1. Sr-In-Sn compound Sr₆In₅Sn in Cmmm: r²SCAN states at Fermi level with spin-orbit coupling 0.53 per eV per atom